Computed values

When the zirconium–carbon complex (Zr_Hf–C_O) in ferroelectric orthorhombic hafnium dioxide (charge +1, spin 1/2, on the O site with 4 Hf at a mean 2.18 Å, about C1 symmetry, nucleus: Hf with 7 O at 2.03 to 2.25 Å, 4.51 Å from the atom with the most spin) is calculated with r²SCAN on HSE06 geometries (remark: the electron may be partly the host's own; the isotropic part lacks core polarization), the isotropic hyperfine coupling constant of ¹⁷⁷Hf is 12.8 MHz and the dipolar ¹⁷⁷Hf hyperfine coupling constant T (A∥ = a_iso + 2T) is 1.02 MHz.